Calculated properties

With r²SCAN, we obtain for CoSb3 in Im-3 a lattice thermal conductivity in its best direction at 300 K by the Boltzmann equation in r2SCAN of 12.66 W/(m K), a free path beyond which half of the heat is carried at 300 K by the Boltzmann equation in r2SCAN of 196.6 nm, a mean lattice thermal conductivity with one isotope of each element at 300 K by the Boltzmann equation in r2SCAN of 12.80 W/(m K) and a share of the heat-carrying phonons' scattering that is by four-phonon collisions at 300 K by the Boltzmann equation in r2SCAN of 3 %.
With r²SCAN, we obtain for CaTi2N3 in Pmmn a net magnetic moment of 0.00 μB per atom.
With PBEsol, we obtain for rhombohedral KHf<sub>3</sub>N<sub>4</sub> in R-3m a phonon-limited resistivity at 300 K along the best direction of 85.67 μΩ cm, a ratio of the highest to the lowest resistivity by direction of 30.97, a phonon-limited resistivity at 77 K by Ziman's formula of 20.09 μΩ cm, a rise of the phonon-limited resistivity with temperature at 300 K of 0.39 % per K, a Drude lifetime of the electrons at 300 K of 3.8 fs and a plasma energy in PBEsol of 3.19 eV.
Calculations on cotunnite-type CaH2 in Pnma with DD-r²SCANH yield a calculated band gap of 5.07 eV.
Calculations on hexagonal YbHg<sub>3</sub> in P6<sub>3</sub>/mmc with PBEsol yield a phonon-limited resistivity at 300 K along the best direction of 17.08 μΩ cm, a ratio of the highest to the lowest resistivity by direction of 1.04, a phonon-limited resistivity at 77 K by Ziman's formula of 4.08 μΩ cm, a rise of the phonon-limited resistivity with temperature at 300 K of 0.34 % per K, a Drude lifetime of the electrons at 300 K of 10.3 fs and a plasma energy in PBEsol of 5.24 eV.
With r²SCAN, we obtain for rhombohedral MgGeF<sub>6</sub> in R-3 a formation energy of -3.14 eV per atom.
Calculations on triclinic PbGa<sub>2</sub>SiS<sub>6</sub> in P1 with r²SCAN, of the electrons alone, at long wavelengths yield a birefringence of 0.118 and a refractive index of 2.457.
With r²SCAN, we obtain for cubic NaAg<sub>2</sub>Sn in Fm-3m a density of 7.41 g/cm³, an energy above competing phases of 53 meV/atom, a cohesive energy of 2.60 eV/atom and a states at Fermi level of 0.27 per eV per atom.